DFT results

Within r2SCAN+rVV10//rev-vdW-DF2, IrCl(CO)$_{2}$* → IrCl(CO)* + CO* on Ir(111) with 3.9 CO/nm² preadsorbed (slab area 1.03 × 10⁻¹⁴ cm² per cell) (remark: this method puts whole depositions too far uphill) is found to have a reaction energy at infinite separation of the adsorbed species of -0.19 eV.
Cu$_{5}$K$_{2}$Te$_{5}$ (space group Cmcm, orthorhombic) (r²SCAN geometry, a < b < c setting) was studied in PBEsol + Boltzmann transport with a constant mean free path (remark: the same calculation in r2SCAN missed its lab check; without dispersion, so weakly bound layers or chains may lie too far apart; may not be converged; so anisotropic that a polycrystal's value can lie far from the mean; numerically unsure, as it hardly conducts in one direction), where its apparent carrier conc. n$_{Hall}$ at 295 K (from magnitude of avg. R$_{H}$) equals 0.0644 ×10²² cm⁻³.
Within r2SCAN+rVV10, a 4-atom rhodium nucleus on the surface of monolayer MoSe$_{2}$ (adsorption only, no surface reaction) (remark: this method missed its lab check; the flat form isn't level) is found to have an energy of the heaped or upright form less the flat-lying form of -0.78 eV.
Within HSE06 on r2SCAN geometries, an O atom (bonded to 1 In, 1 Ga and 2 Zn; 3.18 Å from the defect) at an O vacancy (charge 0; the missing O was bonded to 1 Ga and 2 Zn; nearest metals Ga at 1.5 Å, Zn at 1.5 Å, Zn at 2.2 Å, Ga at 3.2 Å and Ga at 3.6 Å) in a-InGaZnO$_{4}$ (remark: such values missed their lab check; a learned potential made the glass) is found to have a ¹⁷O QCC (C_Q) of 2.79 MHz.
Within DD-PBE0 on r2SCAN geometries, a single interstitial Mg atom in a-MgSiO$_{3}$ (mean of per-cell minimum-energy sites) (remark: not checked against measurements; a learned potential made the glass; a charge between them is left out, as it didn't stay on the guest) is found to have a (2+/0) transition level above the valence band of 5.39 eV.
Within r2SCAN+rVV10, a (110)-oriented TiO$_{2}$/SiO$_{2}$ superlattice in the rutile structure (2 and 2 cation planes in turn, stress-free, space group Pmma) (remark: not checked against measurements) is found to have an average bond length at the Ti sites of 1.905 Å, a length of the shortest bond to any titanium atom of 1.869 Å, an effective coordination number of Ti of 5.9, a maximum displacement of titanium atoms from their ideal sites of 0.10 Å, an average bond length at the Si sites of 1.827 Å and a length of the shortest bond to any silicon atom of 1.773 Å.
Within HSE06 on r2SCAN geometries, an O atom (bonded to 1 In and 4 Zn at 1.99 to 2.31 Å) in non-crystalline In-Zn oxide of metal composition In:Zn = 1:3 (sample 3, generated by quenching, no defect introduced) (remark: such values missed their lab check; a learned potential made the glass) is found to have a ¹⁷O QCC (C_Q) of -1.25 MHz.
gaseous InF3 (name: indium trifluoride) was studied in CCSD(T)//ωB97X-D3(BJ) (remark: not checked against measurements), where its ionization energy without geometry relaxation equals 14.33 eV, its IE_ad equals 13.24 eV, its vertical electron affinity (VEA) equals 1.40 eV, its electron affinity E(optimized neutral) − E(optimized anion) equals 2.45 eV and its vertical detachment energy of the anion equals 3.58 eV.
The reaction PH3(g) → PH2* + H* (dissociative adsorption; PH2 goes to the Si atom and H to the As atom) at the two atoms of one dimer (bare Si and bare As) on bare Si(001)-2×1 surface (slab model with a 2.36 nm² lateral cell) was studied in r2SCAN+rVV10 (remark: not checked against measurements; the adsorbed state is at another site), where its E$_{ads}$ of the unreacted molecule (negative = bound) equals -1.31 eV.
An O atom (bonded to 4 In at 2.05 to 2.34 Å) in amorphous In2O3 (defect-free, quenched sample 1) was studied in DFT (r2SCAN) (remark: such values missed their lab check; a learned potential made the glass; the sign means little, as η is near 1), where its ¹⁷O QCC (C_Q) equals -3.20 MHz and its asymmetry parameter of the nuclear quadrupole interaction equals 0.97.
the reaction AlH(hfac)* → AlH* + hfac* on Al-terminated θ-CuAl2(001) (hfac: hexafluoroacetylacetonate) was studied in rev-vdW-DF2 (remark: this method puts whole depositions too far uphill; the surface itself rearranges), where its reaction energy at infinite separation of the adsorbed species equals 0.04 eV.
Within a collision-limit estimate on PBE0-D3(BJ), the gas-phase reaction Ti(allyl)Cl3 → TiCl3 + allyl (remark: not checked against measurements) is found to have an upper bound on log10(k∞/s⁻¹) at 200 °C of 0.5, an upper bound on log10(k∞/s⁻¹) at 300 °C of 3.6 and an upper bound on log10(k∞/s⁻¹) at 400 °C of 5.8.
the gas-phase reaction BMe2(NHMe) → BHMe2 + HN=CH2 was studied in ωB97M(2)//PBE0-D3(BJ) (remark: not checked against measurements), where its ΔH‡ (298 K), one step equals 256.7 kJ/mol.
Si(OEt)4 adsorbed on hydroxylated monoclinic HfO2(-111), with 2.3 terminal OH and 2.3 bridging OH per nm² (molecularly adsorbed at 0.76 per nm²) was studied in r2SCAN+rVV10, where its net atoms-in-molecules (Bader) charge on the adsorbate equals 0.14 e and its vacuum level shift ΔE$_{vac}$ due to adsorption equals -0.60 eV.
Within r2SCAN+rVV10, Cl$_{2}$ adsorbate on a clean TiN(100) substrate (coverage 0.86 per nm², reacted: split into 2 × Cl (on Ti), 1 Cl-Cl bond opened) (remark: this method missed its lab check) is found to have an energy of reactive adsorption from the gas phase, negative for exothermic adsorption of -5.63 eV.
the reaction of adsorbed MoI with adsorbed H to give adsorbed Mo and adsorbed HI on the (110) surface of molybdenum was studied in r2SCAN+rVV10//rev-vdW-DF2 (remark: this method puts whole depositions too far uphill), where its reaction energy at infinite separation of the adsorbed species equals 2.55 eV.
the aqueous [Ru(C$_{3}$H$_{6}$NO$_{2}$)(H$_{2}$O)$_{4}$]²⁺ ion (octahedral, doublet, ligand bound by 1 amine N and 1 carboxyl O; ligand, in any protonation state: β-alaninate) was studied in B3LYP-D4/C-PCM with no outer waters, where its d(Ru–O_carboxyl) equals 1.968 Å, its bond distance between the ruthenium centre and the ligand's amine N atom equals 2.072 Å, its r$_{min}$(Ru–O$_{water}$) equals 2.049 Å and its longest Ru–O(aqua) distance equals 2.152 Å.
The etch step (*Si)SiF3 + *Si-F → *Si-*Si + SiF4(g) (SiF4 leaving, with a neighbour's F; once the site has reacted with 2 F2) on Si(110) surface with each topmost Si atom bonded to one F atom (simulation box with 1.25 nm² in-plane area) was studied in RPBE//r2SCAN+rVV10 (remark: r2SCAN+rVV10 missed its lab check on barriers; a higher saddle may lie on the way; the saddle covers only a later part of the step), where its E$_{a}$ equals 0.83 eV.
Within RPBE//r2SCAN+rVV10, the reaction C2F3O2* → CF3* + CO2 at a full inhibitor layer of CF3COOH (bound by CF3COOH → C2O2F3* + ½ H2; 6.3 per nm²) on clean Ru(0001) (1.57 nm² of surface per supercell) (remark: r2SCAN+rVV10 missed its lab check on layers' densities and losses; other bonds change too; the gaseous product is hardly bound there) is found to have a reaction energy with products adsorbed of 2.21 eV.
the aqueous cleavage of the Si-O bond of Si(CH3)2(OSi(CH3)3)-OSi(CH3)3 by OH⁻ (3 further explicit waters, etchant at 1 mol/L, associative path) was studied in PBE0-D3(BJ)/SMD//B3LYP-D4 (remark: this method missed its lab check), where its ΔG of the reactant complex vs. separated reactants (25 °C) equals 30.5 kJ/mol, its free energy ΔG of the reaction intermediate referenced to infinitely separated reactants (adduct, 25 °C) equals 93.3 kJ/mol, its ΔG(isolated reactants → transition state 2) for cleavage of the Si–O bond at 25 °C equals 99.7 kJ/mol and its Gibbs free energy of the product complex relative to the separated reactants at 25 °C equals 12.2 kJ/mol.
Within B2GP-PLYP-D3(BJ)//ωB97X-D3(BJ), the gas-phase dissociative ionization e⁻ + AlMe(OH2) → AlMe + H2O⁺ + 2 e⁻ (remark: not checked against measurements) is found to have a reaction threshold energy from thermochemistry at 0 K of 12.74 eV.
The reaction O-H* + HfCl4 → O-HfCl3* + HCl at a full inhibitor layer of butylphosphonic acid (bound by BuPO3H2 + OH* → PC4H10O3* + H2O; 3.4 per nm²) on amorphous TiO$_{2}$ with 4.1 OH per 100 Å² of surface (1.46 nm² slab cell, gas phase at 10 Pa) was studied in transition-state theory on optB88-vdW//r2SCAN+rVV10 (remark: not checked against measurements; a surface atom is drawn up, over an unknown barrier; from a constrained structure, not a true saddle; one patch of a glass that a learned potential made; other bonds change too; with estimated vibrations), where its log10 of net reaction events per site per second at 150 °C, disregarding competing reactions equals -24.8, its log10 of net reaction events per site per second at 250 °C, disregarding competing reactions equals -17.6 and its log10 of net reaction events per site per second at 350 °C, disregarding competing reactions equals -13.1.
gas-phase dissociative attachment (e + SnCl(NH$_{2}$)$_{3}$ → NH$_{2}$⁻ + SnCl(NH$_{2}$)$_{2}$) was studied in CCSD(T)//ωB97X-D3(BJ) (remark: not checked against measurements), where its reaction threshold energy from thermochemistry at 0 K equals 2.44 eV.
the gas-phase reaction B(OiPr)3 → BH(OiPr)2 + Me2CO was studied in PBE0-D3(BJ) (remark: not checked against measurements), where its enthalpy of reaction at 298 K equals 174.8 kJ/mol and its ΔS$_{rxn}$ at 298 K and 1 bar equals 206 J/(mol K).